First-principles data

r²SCAN gives Ba3Sr4(BO3)3F5 (P63mc) a shortest B–O bond length of 1.38 Å, a shortest Sr–F bond length of 2.40 Å, a shortest Ba–O bond length of 2.69 Å and a shortest Ba–F bond length of 2.71 Å.